crystal	space group	theory	incompressibility [GPa]
W4AlC3	P63/mmc, hexagonal	MACE-MPA-0 (machine-learned potential)	273